Simulation summary

According to optB88-vdW//rev-vdW-DF2, CH3OH(ads) → CH3(ads) + OH(ads) on Ru(10-15) at a 1,3-cyclohexadiene precoverage of 1.2 nm⁻² (1.69 nm² cell, chd: 1,3-cyclohexadiene) (remark: the same calculation in rev-vdW-DF2 missed its lab check on clean surfaces' barriers) has a forward barrier Ea,fwd, referenced to the adsorbed reactant of 1.43 eV, a reverse Ea relative to isolated adsorbed products of 2.62 eV and an energy of the activated complex relative to the reactant in the gas phase of 0.58 eV. According to rev-vdW-DF2, the cleavage of adsorbed HCHO to adsorbed HCO plus adsorbed H on Mo(110) precovered to 1.1 PhMe per nm² (lateral cell area: 1.75 nm²) (remark: this method missed its lab check on clean surfaces' barriers) has a forward barrier Ea,fwd, referenced to the adsorbed reactant of 0.39 eV and a reverse Ea relative to isolated adsorbed products of 0.87 eV. According to r2SCAN+rVV10//rev-vdW-DF2, (CH3)3CNH2* dissociating to CH3C(CH2)(CH3)NH2* + H* on Ir(111) at 2.5 Me-amd/nm² (1.61 nm² cell, Me-amd: N,N'-dimethylacetamidinate) (remark: the same calculation in rev-vdW-DF2 missed its lab check on clean surfaces' barriers) has a forward barrier Ea,fwd, referenced to the adsorbed reactant of 0.72 eV. According to optB88-vdW//rev-vdW-DF2, the reaction Rh(CH3C(O)CHC(CH2)O)(acac)2* → Rh(acac)2* + CH3C(O)CHC(CH2)O* on Rh(100) (acac: acetylacetonate) (remark: the same calculation in rev-vdW-DF2 missed its lab check; close to its periodic image, so may depend on the cell's size; the barrier may be too low, as DFT didn't follow the whole path) has a forward barrier Ea,fwd, referenced to the adsorbed reactant of 1.05 eV.